Task: estimate the HSE06 ΔSCF on r²SCAN+rVV10 geometries result for a C atom (in a molecule with no bond to the surface; bonded to 2 C and S) of intact adsorbed PhSH on CH₃-terminated amorphous SiO₂ (4.1 Si-CH₃ nm⁻²) (adsorbed at a surface density of 0.69 × 10¹⁴ per cm²) (remark: not checked against measurements; one small patch, and a learned potential made the glass).
Answer: core-level C 1s binding-energy shift (relative to C bonded to 2 C and S in gaseous PhSH) -1.06 eV